transition-state theory on r2SCAN+rVV10 predicts that the reaction [C6H6N]* + HfCl4 → Cl* + [C6H6N]HfCl3 at a full inhibitor layer of aniline (bound by aniline + OH* → C6H6N* + H2O; 4.9 per nm²) on hydroxylated (0001) surface of wurtzite ZnO with 5.6 bridging OH groups per nm² (1.44 nm² cell, gas at 10 Pa) (remark: not checked against measurements; from a constrained structure, not a true saddle; the polar slab has an unscreened field; with estimated vibrations) has a log10 of the prefactor of the reaction from the adsorbed state in s⁻¹ (250 °C) of 11.6. r2SCAN+rVV10 predicts that the reaction HfCl4 → HfCl3* + Cl* at a full inhibitor layer of butyl(dimethylamino)dimethylsilane (bound by SiMe2(nBu)(NMe2) + H* → SiC6H15* + C2H7N; 2.5 per nm²), less one molecule per cell, on a-HfO₂ (6.7 OH/nm²) (1.19 nm² cell) (remark: an unconfirmed saddle; one patch of a glass that a learned potential made) has a Bader charge of the reacting O atom at the transition state of -1.27 e and a Bader charge of the reacting Cl atom at the transition state of -0.71 e. r2SCAN+rVV10 gives the reaction [C2H3O2]* + WF6 → F* + [C2H3O2]WF5* at a full inhibitor layer of acetic acid (bound by AcOH → C2H3O2* + ½ H2; 7.4 per nm²) on bare W(110) (1.48 nm² cell) (remark: its electronic state is in doubt) a reacting W-O distance at the transition state of 1.98 Å, a reacting W-F distance at the transition state (shorter of two) of 2.19 Å and a reacting W-F distance at the transition state (longer of two) of 3.77 Å. transition-state theory on r2SCAN+rVV10 gives the reaction N-H* + MoCl5 → N-MoCl4* + HCl at a full inhibitor layer of phenol (bound by phenol → C6H5O* + H*; 1.7 per nm²) on amorphous Si3N4 with 4.3 NH2 and 4.3 NH per nm² (1.16 nm² cell, gas at 10 Pa) (remark: not checked against measurements; its edge-sharing tetrahedra may be unusually reactive; one patch of a glass that a learned potential made; the slab has a lower form; with estimated vibrations) a log10 of the net rate per site in s⁻¹, ignoring competing reactions (250 °C) of 3.0, a log10 of the net rate per site in s⁻¹, ignoring competing reactions (400 °C) of 2.0 and a log10 of the net rate per site in s⁻¹, ignoring competing reactions (550 °C) of 1.3. transition-state theory on rev-vdW-DF2//r2SCAN+rVV10 predicts that the reaction [C2H2N3]* + Ru(EtCp)2 → EtCp* + [C2H2N3]Ru(EtCp)* (Ru(EtCp)2 = bis(ethylcyclopentadienyl)ruthenium) at a full inhibitor layer of 1,2,4-triazole (bound by triazole → C2H2N3* + ½ H2; 5.4 per nm²) on Cu (111), bare (1.48 nm² cell, gas at 10 Pa) (remark: not checked against measurements; from a constrained structure, not a true saddle; its electronic state is in doubt; with estimated vibrations) has a log10 of the rate constant of the reaction from the adsorbed state in s⁻¹ (250 °C) of -26.7. transition-state theory on optB88-vdW//r2SCAN+rVV10 gives bis(cyclopentadienyl)ruthenium adsorbed on dried amorphous SiO2, with strained, exposed Si and 1.4 free OH per nm² (1.45 nm² cell, gas at 10 Pa) (remark: not checked against measurements; one patch of a glass that a learned potential made; the slab has a lower form) a log10 of the equilibrium fractional coverage by the intact molecule, ignoring reactions (250 °C) of -4.3. transition-state theory on optB88-vdW//r2SCAN+rVV10 gives bis(N,N'-diisopropylacetamidinato)manganese adsorbed on a full inhibitor layer of aniline (bound by aniline → C6H6N* + ½ H2; 4.5 per nm²) on bare TiN(100) (1.78 nm² cell, gas at 10 Pa) (remark: not checked against measurements; with estimated vibrations) a log10 of the equilibrium fractional coverage by the intact molecule, ignoring reactions (250 °C) of -8.2. optB88-vdW//r2SCAN+rVV10 gives H2O adsorbed on a full inhibitor layer of butylphosphonic acid (bound by BuPO3H2 + H* → PC4H10O3* + H2; 5.1 per nm²) on H/Si(100)-(2×1) at one H per dimer atom (1.18 nm² cell) (remark: r2SCAN+rVV10 missed its lab check on layers' densities and losses) a molecular adsorption energy (negative if bound) of -0.42 eV. transition-state theory on optB88-vdW//r2SCAN+rVV10 predicts that tricarbonyl(trimethylenemethane)ruthenium adsorbed on a full inhibitor layer of phenylphosphonic acid (bound by PhPO3H2 → PC6H6O3* + ½ H2; 1.9 per nm²), less one molecule per cell, on bare Ru(0001) (1.57 nm² cell, gas at 10 Pa) (remark: not checked against measurements; with estimated vibrations) has a log10 of the equilibrium fractional coverage by the intact molecule, ignoring reactions (250 °C) of 0.0. HSE06-D3(BJ)//r2SCAN+rVV10 gives tricarbonyl(trimethylenemethane)ruthenium adsorbed on a full inhibitor layer of bis(dimethylamino)dimethylsilane (bound by SiMe2(NMe2)2 + H* → SiC4H12N* + C2H7N; 2.0 per nm²), less one molecule per cell, on amorphous MoO₃ with 4.1 OH/nm² (model of the native oxide on Mo) (1.46 nm² cell) (remark: not checked against measurements; one patch of a glass that a learned potential made; the reference layer relaxed to a lower form) a molecular adsorption energy (negative if bound) of -0.97 eV. transition-state theory on HSE06-D3(BJ)//r2SCAN+rVV10 predicts that the reaction O-H* + Hf(OtBu)4 → O-Hf(OtBu)3* + tBuOH (Hf(OtBu)4 = tetrakis(tert-butoxo)hafnium) on amorphous InGaZnO4 with 6.9 OH per nm² (2.33 nm² cell, gas at 10 Pa) (remark: r2SCAN+rVV10 missed its lab check on sticking probabilities; includes a rearrangement of the surface; one patch of a glass that a learned potential made; the adsorbed molecule has a nearly broken bond; the slab has a lower form) has a Arrhenius activation energy of the reaction from the adsorbed state (250 °C) of 0.23 eV and a log10 of the rate constant of the reaction from the adsorbed state in s⁻¹ (250 °C) of 9.6. ωB97M-V//r2SCAN+rVV10 gives the reaction [C5H15NSi]* + HfCl4 → [C5H15NSi]·HfCl4 at a full inhibitor layer of (dimethylamino)trimethylsilane (bound by SiMe3(NMe2) → SiMe3(NMe2)*; 0.9 per nm²) on amorphous Al2O3 with 7.2 F per nm² (1.11 nm² cell) (remark: not checked against measurements; one patch of a glass that a learned potential made; the slab has a lower form) a transition-state energy (relative to the separated reactants) of 1.17 eV, an activation barrier (from the adsorbed state) of 2.71 eV, a reaction energy (from the separated reactants to the adsorbed products) of 0.18 eV and a reaction energy (from the separated reactants to the separated products) of 1.11 eV. transition-state theory on rev-vdW-DF2//r2SCAN+rVV10 gives MoCl5 adsorbed on a full inhibitor layer of aniline (bound by aniline → aniline*; 1.3 per nm²), less one molecule per cell, on Ir (111), bare (1.59 nm² cell) (remark: not checked against measurements; with estimated vibrations) a Arrhenius activation energy of molecular desorption (400 °C) of 3.59 eV, a log10 of the rate constant of molecular desorption in s⁻¹ (250 °C) of -15.6, a log10 of the rate constant of molecular desorption in s⁻¹ (400 °C) of -7.8 and a log10 of the rate constant of molecular desorption in s⁻¹ (550 °C) of -2.9. transition-state theory on r2SCAN+rVV10 gives the reaction MoF6 → MoF4* + F* + F* at a full inhibitor layer of butanal (bound by butanal → C4H7O* + ½ H2; 5.9 per nm²) on Mo (110), bare (1.54 nm² cell, gas at 10 Pa) (remark: not checked against measurements; each molecule is taken to wait as the bound ion; from a constrained structure, not a true saddle; the inhibitors move aside, over an unknown barrier; the top may be a constrained point on the way into the layer; with estimated vibrations) a log10 of the reverse rate constant in s⁻¹ (400 °C) of -9.5 and a log10 of the reaction probability per collision (400 °C) of -4.3. transition-state theory on HSE06-D3(BJ)//r2SCAN+rVV10 predicts that the reaction Ru(dmpd)* + H2 → RuH* + Hdmpd on amorphous WO3 with 4.1 OH per nm² (a model of tungsten's native oxide), carrying the product of O-H* + Ru(dmpd)2 → O-Ru(dmpd)* + Hdmpd (1.46 nm² cell, gas at 10 Pa) (remark: not checked against measurements; a structure isn't fully relaxed; one patch of a glass that a learned potential made; the precursor's own reaction is doubtful) has a Arrhenius activation energy of desorption of the gaseous product (250 °C) of 3.53 eV and a log10 of the rate constant of desorption of the gaseous product in s⁻¹ (250 °C) of -14.0. transition-state theory on rev-vdW-DF2//r2SCAN+rVV10 gives MoCl5 adsorbed on a full inhibitor layer of aniline (bound by aniline + OH* → C6H6N* + H2O; 3.8 per nm²), less one molecule per cell, on disordered RuO2 layer on Ru(0001), with 3.8 OH per nm² (a model of ruthenium's native oxide) (1.57 nm² cell, gas at 10 Pa) (remark: not checked against measurements; its electronic state is in doubt; one patch of a glass that a learned potential made; with estimated vibrations) a log10 of the equilibrium fractional coverage by the intact molecule, ignoring reactions (400 °C) of -7.1.